Computed values

When the C–H complex (C_O–Hᵢ) in ferroelectric orthorhombic HfO₂ (charge -3, at a 4-fold site of O, C1 symmetry, local vibrational mode: the 2nd highest of 4) is calculated with r2SCAN, the harmonic wavenumber is 1286 cm-1 and the harmonic wavenumber (D in place of the defect's H) is 936 cm-1.